Calculated properties

Q: What does PBEsol give for L12 ScGa3 (Pm-3m) (-2.25% biaxial strain in (111), no Poisson relaxation)?
A: The electrical resistivity at 300 K is 10 μΩ-cm.

Task: estimate the PBEsol result for PtAu (R-3m) (remark: without LO-TO splitting).
Answer: maximum zone-center phonon frequency (no LO-TO splitting) 175 cm^-1